Computed values

Zr4Au3In (space group P4/mmm) | DFT-r2SCAN | spectral width of the hyperbolic regime 0.00 eV | ⟨ε2^inter⟩ (800–2500 nm) 34
CaSc3 (space group P-6m2) | DFT-r2SCAN | spectral width of the hyperbolic regime 0.00 eV | ⟨ε2^inter⟩ (800–2500 nm) 32